We ran PBEsol on tetragonal ordered Na0.5Li1.5AuIn in #115 and found that its calculated energy band gap is 0.00 eV.
When tetragonal NbOCl3 in #113 is calculated with r2SCAN, the ρ is 2.90 g cm⁻³ and the crystal binding energy relative to isolated atoms is 4.56 eV/atom. Measurements on NbOCl3 (P42/mnm) find a density of 3.05 g/cm³.